Calculated properties

orthorhombic NiCuSbSe3 (space group #19)
functional: DFT (r2SCAN)
mean Bader charge (Cu): 0.43 e
mean Bader charge (Ni): 0.38 e
mean Bader charge (Sb): 0.88 e
mean Bader charge (Se): -0.56 e

orthorhombic Al5Ru6Mn (space group #65)
functional: DFT (r2SCAN)
mean Bader charge (Mn): 0.73 e
mean Bader charge (Ru): -1.83 e
mean Bader charge (Al): 2.05 e

tetragonal InCu2Er2 (space group #127)
functional: DFT (r2SCAN)
mean Bader charge (Er): 1.49 e
mean Bader charge (Cu): -1.12 e
mean Bader charge (In): -0.75 e

tetragonal BiSn3Pt4La2 (space group #115)
functional: DFT (r2SCAN)
mean Bader charge (La): 1.66 e
mean Bader charge (Pt): -1.27 e
mean Bader charge (Sn): 0.48 e
mean Bader charge (Bi): 0.32 e

monoclinic RhY6P2Se3 (space group #12)
functional: DFT (r2SCAN)
mean Bader charge (Y): 1.77 e
mean Bader charge (Rh): -2.13 e
mean Bader charge (P): -2.02 e
mean Bader charge (Se): -1.50 e

tetragonal Al2Sc5As (space group #140)
functional: DFT (r2SCAN)
mean Bader charge (Sc): 1.21 e
mean Bader charge (Al): -2.03 e
mean Bader charge (As): -2.02 e

FrBiMgTe3 (space group P21/m)
functional: r2SCAN+rVV10
mean Bader charge (Fr): 0.79 e
mean Bader charge (Bi): 0.85 e
mean Bader charge (Mg): 1.59 e
mean Bader charge (Te): -1.08 e

Ta5V5Ga6 (space group Pm)
functional: DFT (r2SCAN)
mean Bader charge (Ta): 0.56 e
mean Bader charge (V): 0.72 e
mean Bader charge (Ga): -1.06 e

rhombohedral BiLaRa2O6 (space group #148)
functional: DFT (r2SCAN)
mean Bader charge (Ra): 1.62 e
mean Bader charge (La): 2.10 e
mean Bader charge (Bi): 2.56 e
mean Bader charge (O): -1.32 e

monoclinic PdRhLa2 (space group #11)
functional: DFT (r2SCAN)
mean Bader charge (La): 1.34 e
mean Bader charge (Rh): -1.43 e
mean Bader charge (Pd): -1.25 e

tetragonal AuFr2I5 (space group #107)
functional: r2SCAN+rVV10
mean Bader charge (Fr): 0.83 e
mean Bader charge (Au): 0.11 e
mean Bader charge (I): -0.35 e

CaGeSi (space group R-3m)
functional: DFT (r2SCAN)
mean Bader charge (Ca): 1.37 e
mean Bader charge (Ge): -0.85 e
mean Bader charge (Si): -0.52 e

tetragonal Au12Ag3Cr (space group #123)
functional: DFT (r2SCAN)
mean Bader charge (Cr): 1.02 e
mean Bader charge (Ag): 0.29 e
mean Bader charge (Au): -0.16 e

brannerite-type copper metavanadate (space group #12)
functional: DFT (r2SCAN)
mean Bader charge (Cu): 1.35 e
mean Bader charge (V): 2.31 e
mean Bader charge (O): -0.99 e

monoclinic Ga5Ru3Sc2 (space group #15)
functional: DFT (r2SCAN)
mean Bader charge (Sc): 1.55 e
mean Bader charge (Ru): -0.95 e
mean Bader charge (Ga): -0.05 e

monoclinic KCu2S2O10H2 (space group #12)
functional: DFT (r2SCAN)
mean Bader charge (K): 0.90 e
mean Bader charge (Cu): 1.36 e
mean Bader charge (H): 0.62 e
mean Bader charge (S): 4.06 e
mean Bader charge (O): -1.30 e